Computed values

Neutral antisite Zn on the Cu sublattice (Zn$_\text{Cu}$) (site 2 of 3) in Cu$_5$Zn$_6$ (Immm, no. 71) (33-atom cell) was studied in DFT (PBEsol), where its density of states within about 0.4 eV of the Fermi level equals 0.270 states/eV per atom.
Ca$_2$PdPt$_3$Si$_4$ (C222, no. 21) was studied in r²SCAN+SOC, where its density of states within about 0.4 eV of the Fermi level equals 0.398 states/eV per atom.
A substitutional Ru impurity at the Ir site (Ru$_\text{Ir}$) (4-fold site) in Ga$_4$Ir$_3$PdY$_2$ (C222, no. 21) (1 in 9) was studied in mBEEF, where its density of states within about 0.4 eV of the Fermi level equals 0.513 states/eV per atom.
A substitutional Pt impurity at the Rh site (Pt$_\text{Rh}$) in Ge$_2$Rh$_4$Y (P4$_2$/mnm, no. 136) (1 in 16) was studied in HSE12, where its density of states within about 0.4 eV of the Fermi level equals 0.394 states/eV per atom.
Within DFT (PBEsol), a substitutional Sc impurity at the Ca site (Sc$_\text{Ca}$) in As$_3$Ca$_2$Pd$_6$ (P31m, no. 157) (1 in 6) is found to have a density of states within about 0.4 eV of the Fermi level of 0.373 states/eV per atom.
Cu substituting for Ru in Ba3CaRu2O9 (P-3m1) (25% Cu) was studied in vdW-DF2 (remark: doubtful: a missing or small moment may come from starting with too little spin, or none), where its density of states within about 0.4 eV of the Fermi level equals 0.731 states/eV per atom, its net spin moment of the cell equals 0.015 μB and its largest spin moment on one atom equals 0.010 μB.
A neutral vacancy on the As sublattice (V$_\text{As}$) in AsCu$_5$Sn (P4/mmm, no. 123) (28-atom cell) was studied in DFT (PBEsol), where its density of states within about 0.4 eV of the Fermi level equals 0.291 states/eV per atom.
A substitutional Mn impurity at the Rh site (Mn$_\text{Rh}$) in Ir$_3$Rh$_2$ (I4/mmm, no. 139) (1 in 10) was studied in DFT (r2SCAN), where its density of states within about 0.4 eV of the Fermi level equals 1.048 states/eV per atom, its spin polarisation near the Fermi level equals 2.76 %, its net spin moment of the cell equals 2.939 μB and its largest spin moment on one atom equals 3.685 μB.